crystal; symmetry; case; theory; remark; result
breaking of the Si-N bond by OH⁻(aq) in SiN_x modeled as the cluster Si(OH)3-NH2; -; with 2 extra explicit water molecules and 1 M etchant, via an associative route; DLPNO-CCSD(T)/CBS//B3LYP-D4 plus ωB97M-V/SMD solvation; this method missed its lab check; "Gibbs energy of the third intermediate relative to the separated reactants (adduct, 25 °C) -8.3 kJ/mol; Gibbs energy of the fourth transition state relative to the separated reactants (Si-N breaks, 25 °C) -5.9 kJ/mol; Gibbs energy of the product complex relative to the separated reactants (25 °C) -64.5 kJ/mol"
zinc-blende InP; F-43m; In on P's site, charge +3, spin 1/2, about Cs symmetry, nucleus: In with 4 P at 2.54 to 2.61 Å, 5.8 Å from the atom with the most spin, mean of 2 alike; HSE06; "this charge is never the stable one; the isotropic part lacks core polarization"; "principal ¹¹⁵In hyperfine value (smallest in size) 45.5 MHz; principal ¹¹⁵In hyperfine value (middle in size) 46.7 MHz; principal ¹¹⁵In hyperfine value (largest in size) 74.2 MHz"
amorphous InGaZnO4 with 6.9 OH/nm²; -; "band of the umbrella of CH3 bonded to C (mixed with the wag of CH2 bonded to C and N; 2 modes per cell) at the reacting site before the step O-H* + O-SiH2(NEt2)* → (O)2SiH2* + HNEt2 (earlier: SiH2(NEt2)2 binds at O-H and loses NEt2 as HNEt2), computational cell 1.2 nm² in area"; PBEsol; "not checked against measurements; one small patch, and a learned potential made the glass; rough, from few k-points"; infrared intensity (per cell, summed over both in-plane directions) 23 km/mol
the gas-phase ligand exchange NbCp(CO)4 + AlCl3 → NbCl(CO)4 + AlCpCl2; -; -; PW6B95-D3(BJ) on a saddle from the learned potential OrbMol-v2; "not checked against measurements; DFT didn't confirm this saddle"; transition-state electronic energy relative to the separated reactants (singlet path, step 2 of 2) 33.0 kJ/mol
the aqueous cleavage of the Sn-O bond of SnF3-OSi(OH)3 (a cluster model of a silicate of Sn) by acid hydrolysis with H3O⁺; -; 3 further explicit waters, etchant at 1 mol/L, hydrolysis; PBE0-D3(BJ)/SMD//B3LYP-D4; "this method missed its lab check; the metal has fewer neighbors than in many solids, so may react far more easily than its film; the metal may hold too few waters; ωB97M-V's barriers on metals are below measured ones; forms with a further bridge, which can be much lower, were left out"; "Gibbs energy barrier at 25 °C (largest rise from the reactants or any minimum reached first) 58.4 kJ/mol; log10 of the Eyring rate per bond in s⁻¹ (25 °C, 1 mol/L of etchant) 2.6"
non-polar orthorhombic (Pbcn) HfO2 with La on 6.25% of the cation sites and compensating vacancies on 1.56% of the O sites; -; clamped to the polar phase's (001) plane at -2% biaxial strain, in its own lowest orientation, one quasi-random Hf30La2O63 cell; r²SCAN+rVV10; not checked against measurements; energy relative to the polar Pca21 film 44.3 meV per formula unit
gallium mononitride; P63mc, hexagonal; decohesion at a (10-10) layer of yttrium atoms substituting for gallium, WZ structure, 1 Y per 4 primitive 2D cells (1.51 per nm²), cell charge q = 0, cut where the layer spacing is 1.84 Å, Ga and N outermost on each face, Y on the cleaved face after relaxation; r2SCAN; may be a surface state; depth of the highest filled level below the vacuum level (of the face with Y) 4.49 eV
copper; Fm-3m, cubic; decohesion at a (100) layer of phosphorus atoms substituting for copper, P coverage 3.92 atoms nm⁻² or 1 per 4 primitive 1×1 cells, no net cell charge, cleavage through a 1.79 Å interlayer gap; r²SCAN+rVV10 on r²SCAN geometries; the same calculation in r2SCAN missed its lab check; "change in the relaxed work of separation per P atom (its segregation energy from the crystal to the new surface, negative if it embrittles) -0.89 eV; relative change in the relaxed work of separation (from the pure crystal's) -13.7 %"
pristine Ta(110); -; ordered monolayer of the sulfonic acid C10H5F17O3S (R-SO3H → RSO3* + ½ H2, R = 1H,1H,2H,2H-perfluorodecyl), areal density 2.61 nm⁻², 1-molecule supercell; r²SCAN+rVV10 on rev-vdW-DF2 geometries; "this kind of calculation missed its lab check; such changes were mostly too negative"; change in work function on coating -1.92 eV
H interstitial near the Si3N4–Si(111) interface; -; 2.4 Å into Si from interface 2, 1 Si bonds at q = +1, 1 Si bonds at q = -1; HISS; "one site in one model; one charge is only metastable; the same calculation in HSE06 missed its lab check"; "transition level above valence band of Si (+1/0) 1.98 eV; transition level above valence band of Si (+1/-1) 1.67 eV"
reaction of HCl with SnF3–OSn(OH)3 (model compound for SnO2) that cleaves the Sn–O linkage in aqueous solution; -; explicit solvation by 3 extra waters, 1 molar etchant in preassociated form, bond from metal to entering group formed first; ωB97M-V/C-PCM//B3LYP-D4; "this method missed its lab check; includes the metal's uptake of water; the metal may hold too few waters; forms with a further bridge, which can be much lower, were left out"; "Gibbs energy of the reactant complex relative to the separated reactants (25 °C) -151.0 kJ/mol; Gibbs energy of the first transition state relative to the separated reactants (Sn-Cl forms, 25 °C) -116.5 kJ/mol; Gibbs energy of the intermediate relative to the separated reactants (with the bond whole and a new group other than water on the metal, 25 °C) -220.6 kJ/mol; Gibbs energy of the second transition state relative to the separated reactants (Sn-O breaks, 25 °C) -147.4 kJ/mol; Gibbs energy of the product complex relative to the separated reactants (25 °C) -173.0 kJ/mol"
alpha-aluminum(III) oxide; R-3c, rhombohedral; defect pair of a missing aluminum atom and yttrium substituting for aluminum, charge 0, spin 1/2, about C1 symmetry, nucleus: O with 3 Al at 1.77 to 1.83 Å, 2.7 Å from the atom with the most spin; r²SCAN on HSE06 geometries; a lower, rearranged state exists; "quadrupole coupling eQVzz/h of ¹⁷O 3.71 MHz; net spin on the atom (in its Voronoi cell) 0.031 electrons"
the reaction Ir(CH2CHCHCH2)(Cp)* + O* → Ir(CH2CHCHCH2)* + cyclo[CH(O)CHCHCHCH]* on Ir(211) precovered with 7.7 O per nm²; -; 1.82 nm² cell; r²SCAN+rVV10//rev-vdW-DF2; "the same calculation in rev-vdW-DF2 missed its lab check on clean surfaces' barriers; the path's real top is probably higher; only an estimate, as no saddle converged"; activation barrier from the separately adsorbed reactants 3.37 eV
a-ZrF4; -; reaction Zr(OCH3)* + 3 F* → Zr vacancy + ZrF3(OCH3)(g) at a top Zr atom (originally bonded to 6 F), periodic surface cell, 1.39 nm² in area; HSE06-D3(BJ)//r²SCAN+rVV10; "not checked against measurements; one site of one small amorphous model"; desorption energy of the etch product 3.08 eV
alpha-cristobalite SiO2 (101) surface carrying 4.9 × 10¹⁴ single silanols/cm²; -; gain peak (mostly the O-H stretch of hydrogen-bonded OH bonded to Si) in the infrared difference spectrum (after less before, reacting groups only, field normal to the surface, 20 cm-1 line width) of the step O-H* + HfCp2Cl2 → O-Hf(C5H5)2Cl* + HCl, computational cell 1.6 nm² in area; r²SCAN+rVV10; "not checked against measurements; the product may have lower forms"; infrared intensity gained (per cell, as that of one line of the same height) 160 km/mol
amorphous In-Ga-Zn oxide (In:Ga:Zn = 2:1:2); -; "O atom (bonded to 3 In and 1 Zn; 2.47 Å from the defect) at interstitial H (charge -1; as a hydroxyl; nearest metals In at 2.6 Å, In at 2.6 Å, Zn at 2.8 Å, In at 2.9 Å and Zn at 3.1 Å)"; LAK on r²SCAN geometries; "such values missed their lab check; a learned potential made the glass; it may ionize in a larger cell; metals trap two of the electrons, and in HSE06 such forms are almost never as stable as charge +1"; quadrupole coupling C_Q of ¹⁷O 2.40 MHz
amorphous gallium-zinc oxide (1:1 Ga:Zn); -; Ga atom (bonded to 4 O at 1.81 to 1.90 Å) (the higher in coupling of 2 such), melt-quench model no. 4, without defects; HSE06 on r²SCAN geometries; "such values missed their lab check; a learned potential made the glass"; quadrupole coupling C_Q of ⁷¹Ga 19.7 MHz
Mn at the Mo(110)/Ti(0001) coincidence interface; -; one solute per 1.05 nm² of interface, lattice-matched at 15:14 surface cells with a 0.4° twist, mismatch strain of 1.4% and -0.6% taken up by Ti; RPBE; "the same calculation in r2SCAN missed its lab check; an idealized interface, with no sites tried inside the Ti; the partner has distorted; the host has moments that may be an artifact"; Rice-Wang change in the work of separation per solute atom (negative if embrittling) (solute on the Mo fracture surface) 0.80 eV
polar orthorhombic hafnium(IV) oxide; Pca21, orthorhombic; defect pair of carbon substituting for oxygen and carbon substituting for oxygen, charge 0, at a 4-fold site of O, C1 symmetry, local vibrational mode: the highest of 2, mainly a stretch of C-C; RPBE at r²SCAN's lattice; its lab check passed, but had no case like this; harmonic wavenumber 1345 cm-1
(Mg, Zr)-codoped wurtzite AlN (25% and 25% of cation sites, respectively) with the dopants ordered into continuous columns parallel to c; -; unstressed, Al24Mg12Zr12N48 simulation cell, collective (uniform) polarization switching through a layered hexagonal intermediate structure; PBEsol; not checked against measurements; "switching barrier 40.0 meV per formula unit; energy of the reversed state relative to the start, with the dopants left in place -1.6 meV per formula unit; spontaneous polarization (half the charge switched along c) 89.6 μC/cm²"
Ge(100)-(2×1), with one Br on each dimer atom; -; "etch step (*Ge)2GeBr2 + HCl(g) → (*Ge)GeBr2Cl + *GeH (HCl breaking the Ge-Ge back bond; once the site has reacted with 1 Br2), 1.28 nm² cell"; transition-state theory on r²SCAN+rVV10; "this method missed its lab check on barriers; includes the strain of a crowded layer; one ligand starts as a bridge to another atom; other bonds change too"; "log10 of the rate of crossing the barrier in s⁻¹ (from the gas at 1 Torr, per free site, 25 °C) -13.3; log10 of the rate of crossing the barrier in s⁻¹ (from the gas at 1 Torr, per free site, 250 °C) -6.3; log10 of the rate of crossing the barrier in s⁻¹ (from the gas at 1 Torr, per free site, 600 °C) -2.4"
8-formula-unit anatase TiO2 cell containing 1 substitutional B_Ti and 1 interstitial H_i; -; relaxed to zero stress, lowest-energy configuration sampled, SG P1, axes as in ideal anatase, a ≤ b; LDA; "the same calculation in r2SCAN+rVV10 missed its lab check; the cell is polar, so this may be a frozen ferroelectric's response"; "soft-mode share of the ionic permittivity along a 0.14; soft-mode share of the ionic permittivity along c 0.18"
pristine Pt(111); -; ordered monolayer of C6H6O (R-OH → RO* + ½ H2, R = phenyl), areal density 3.75 nm⁻², 1-molecule supercell; BEEF-vdW on rev-vdW-DF2 geometries; not checked against measurements; "reaction energy per molecule (from the uncoated surface and the gas, negative if favourable) 0.23 eV; work function of the uncoated surface 5.93 eV"
Al2O3 on Al0.25Ga0.75N(0001); -; "O vacancy (charge 0; 3.6 Å into the amorphous Al2O3 from the interface at the Ga face (0001) of Al0.25Ga0.75N; nearest its centre are Al at 1.6 Å, Al at 1.7 Å and Al at 2.1 Å) in a stack"; PBEsol on HSE06 geometries; "atoms' shifts narrowly missed their lab check; one small model of the interface; the glass has partly ordered"; "initial-state O 1s binding-energy shift caused by the defect (one atom 3.1 Å from the defect's centre) 0.02 eV; initial-state O 1s binding-energy shift caused by the defect (one atom 3.3 Å from the defect's centre) 0.01 eV; initial-state Al 2p binding-energy shift caused by the defect (one atom 3.4 Å from the defect's centre) 0.04 eV"